DFT results

Mn1 Sb4 Se8 in R3̄m, +0.8% biaxial strain in the (0001) plane
functional: GGA-PBEsol
net spin moment: 0.29 μB per atom

Mg1 Se2 in Pnnm
functional: SCAN+rVV10
volume: 22.8 Å³ per atom

As4 In2 Pb1 Zn1 in I4̄2m
functional: PET-OMat-S (machine-learned potential)
VRH shear modulus G: 24.84 GPa
Young's modulus (Voigt–Reuss–Hill average): 63.56 GPa
elastic modulus C11: 68.35 GPa
elastic modulus C12: 36.76 GPa
elastic modulus C13: 37.67 GPa
elastic modulus C33: 71.74 GPa

H7 K3 Si1 in P4/mbm
functional: GGA-PBEsol
formation energy: -0.21 eV atom⁻¹

Al1 Zn1 Zr2 in Pmmm
functional: HSE12
bulk modulus B_0: 107 GPa

InGaAl2Sb4 in P222, +1.12% shear strain between [010] and [100]
functional: WC
electronic DOS in a window of about ±0.2 eV centered on the Fermi energy: 0.372 states/eV per atom

Au5 Co4 In1 in P4/mmm
functional: DFT-LDA
theoretical bandgap: 0.00 eV

α-Bi₂O₃, +2% uniaxial strain along [100], other dimensions held
functional: SevenNet-l3i5 (machine-learned potential)
strain energy E_s: 1.744 meV/atom
tension-positive uniaxial stress: 1.602 GPa

Co1 Ni2 Pt1 Si8 in R3̄m, at 6 GPa
functional: HSE
electronic DOS in a window of about ±0.4 eV centered on the Fermi energy: 0.127 states/eV per atom

C2 F6 Se1 in P2₁/m, at 1.5 GPa
functional: HSE06+D3
theoretical minimum direct energy gap: 4.396 eV

Zn4O3S in I-42m
functional: GLLB-SC
theoretical minimum direct energy gap: 2.224 eV

Hf2MoSe4Te2 in P-6m2
functional: r2SCAN+rVV10
electronic DOS in a window of about ±0.2 eV centered on the Fermi energy: 0.247 states/eV per atom

NiTi in P-3, +2% biaxial strain in the (0001) plane, other dimensions held
functional: r²SCAN
electronic DOS in a window of about ±0.4 eV centered on the Fermi energy: 1.132 states/eV per atom
strain energy E_s: 11.55 meV/atom
avg. in-plane stress (+ = tension): 6.508 GPa

IrGe in Pnma, +3.6% shear strain between [100] and [001]
functional: r²SCAN
⟨d_NN⟩: 2.472 angstrom
distance from germanium to the closest atom in its first coordination shell: 2.460 angstrom
longest center-to-vertex distance in the Ge coordination polyhedron: 2.630 angstrom

Zn₂SiO₄-V, -1.5% biaxial strain in the (001) plane
functional: rigid-ion Morse (force field)
strain energy E_s: 4.553 meV/atom
avg. in-plane stress (+ = tension): -5.229 GPa

ordered Sn₁.₅Ge₀.₅N in P6₃/mmc
functional: MACE-MPA-0 (machine-learned potential)
formation energy: 0.42 eV atom⁻¹